First-principles data

[Mg(C3H2O4)(OH)(H2O)3]⁻ dissolved in water, octahedral, singlet, ligand bound by 2 carboxyl O; ligand, in any protonation state: malonate
functional: B3LYP-D4/C-PCM with no outer waters
d_min(Mg–O_carboxyl): 2.029 Å
largest distance from Mg to a coordinated carboxyl O atom: 2.042 Å
Mg–OH distance: 2.002 Å
shortest Mg–OH2 bond length: 2.127 Å
longest Mg–O(aqua) distance: 2.264 Å